DFT results

1. Y3PTe2 (C2/m), (131) surface, ending in Y over YPTe2: r2SCAN+rVV10 work function 3.00 eV
2. ZnCdS (Zn content 74.5%) (F4̄3m), random substitutional alloy: DFT-r2SCAN formation energy -0.92 eV per atom
3. Ti3ZnC (Pm-3m), (100) surface, ending in TiZn over Ti2C and, on the other side, ending in Ti2C over TiZn: DFT-r2SCAN mean surface energy 2.06 J/m², mean tensile surface stress averaged over directions 1.4 N/m
4. Ba6AuN2 (C2/m): r2SCAN+rVV10 theoretical band gap 0.00 eV
5. K2ZnSb(SH)S3 (P-1), Cl on S's site, site 2i at 0.01 0.8 0.29: r2SCAN with HSE06 band edges transition level above valence band (+1/0) 1.93 eV, transition level below conduction band (+1/0) 1.76 eV, transition level above valence band (0/-1) 2.33 eV, transition level below conduction band (0/-1) 1.36 eV
6. Sr₃MgPtO₆ (R3̄c), strontium vacancy defect (VSr), in the growth that favours it most: r2SCAN with HSE06 band edges (remark: further charges may be stable) formation energy with Fermi level at valence band top (charge -1) 3.73 eV, formation energy with Fermi level at valence band top (charge -2) 4.89 eV
7. In₂Se₂S (I4₁md), hole trapped by its own lattice distortion: r2SCAN+rVV10 trapping energy 0.06 eV, level above valence band 0.73 eV, distortion energy 0.67 eV
8. Sb1.5In0.5S3 (Pnma), random alloy: r2SCAN+rVV10 (remark: The cell didn't keep the structure that is given, since its atoms moved up to 1.0 Å from their sites, the atoms of one kind of site moved 0.91 Å together and it was strained by 12%, so its values are those of a distorted form) mixing energy 11.5 meV/atom, interaction parameter 0.153 eV per shared site, density 4.55 g/cm³, volume above Vegard's law 0.3 %
9. calcium tellurite (Pca2₁): DFT-HSE06 theoretical layer band gap 5.25 eV
10. SrLaGa₄ (P6/mmm), (0001) face, terminated by a half layer of Sr over 2 Ga: DFT-r2SCAN tensile surface stress averaged over directions -0.4 N/m
11. Sr₂CaIrO₆ (P2₁/c), (101̄) face, terminated by O over O: DFT-r2SCAN moment within spheres of topmost atoms (Ir) 1.03 μB
12. BaYAgTe₃ (Cmcm), barium-site lanthanum (LaBa): r2SCAN+rVV10 with HSE06 band edges transition level above valence band (+1/0) 1.33 eV, transition level below conduction band (+1/0) 0.03 eV